Crystal & Space group & System & Theory & Remark & ΔH_f [eV atom⁻¹] & lab value \\
\hline
Li₂AuGa & F4̄3m & - & PBE+rVV10L & doubtful: it includes the strain energy of another functional's geometry & -0.50 & - \\
BiGaTe₃ & C2/m & - & PBEsol & - & -0.01 & - \\
NiPdGe & P6̄2m & - & SevenNet-0 (machine-learned potential) & - & -0.35 & - \\
B20 NiSi & P213 & - & LDA & doubtful: it includes the strain energy of another functional's geometry & -0.49 & NiSi (Pnma): formation enthalpy = -21.41 kcal/mol (298 K) \\
Mo2WSe3Te3 & Cm & - & r2SCAN+D3(BJ) & - & -0.44 & - \\
Cu₂GaAlO₄ & Pnnm & - & SevenNet-0 (machine-learned potential) & - & -1.73 & - \\
metacinnabar (HgS) & - & - & PBE & doubtful: it includes the strain energy of another functional's geometry & -0.15 & formation enthalpy = -53.6 kJ/mol (metacinnabar, 298 K) \\
Fe₂Pt₈CoNi₅ & I4̄2m & - & SevenNet-l3i5 (machine-learned potential) & - & -0.08 & - \\
Ni3PtGeSi3 & Pm & - & PBE & - & -0.49 & - \\
CdTiO3 & R3c & - & PBE & - & -2.22 & CdTiO3 (phase not stated): formation enthalpy = -1231.8 kJ/mol (298 K) \\
TiCoCu2 & Pmmm & - & MACE-MPA-0 (machine-learned potential) & - & 0.00 & - \\
CdGeSe3 & R3m & sheet, 1 layer & rVV10 & - & -0.10 & - \\